Computed values

r²SCAN run on BiO2 (C2/c, no. 15) finished: computed band gap = 1.65 eV [measured: optical gap 2.0 eV (monoclinic, powder, UV-Vis diffuse reflectance)]
HSE06 run on Sr5Al10Si14O48 (P1, no. 1) finished: computed band gap = 6.19 eV